Task: estimate the HSE06 result for UWN4 in P4/mmm, No. 123 (under biaxial strain of +0.5% in the (001) plane).
Answer: near-Fermi-level density of states (DOS, window half-width ≈ 0.2 eV) 0.130 states/eV per atom, strain energy Es 1.256 meV/atom and mean in-plane stress σ∥ (positive = tensile) 3.762 GPa

Task: estimate the OFR2 result for vanadium(II) oxide in P4/nmm, No. 129.
Answer: near-Fermi-level density of states (DOS, window half-width ≈ 0.2 eV) 0.690 states/eV per atom and Fermi velocity averaged over the Fermi surface 3.710 10⁵ m/s

Q: What does LDA give for TiMoCo in Imm2, No. 44?
A: The near-Fermi-level density of states (DOS, window half-width ≈ 0.2 eV) is 1.120 states/eV per atom and the Fermi velocity averaged over the Fermi surface is 2.402 10⁵ m/s.

Q: What does r2SCAN give for La4PSe3 in I4/mmm, No. 139 (under biaxial strain of +0.75% in the (001) plane)?
A: The near-Fermi-level density of states (DOS, window half-width ≈ 0.2 eV) is 0.498 states/eV per atom, the strain energy Es is 1.950 meV/atom and the mean in-plane stress σ∥ (positive = tensile) is 1.404 GPa.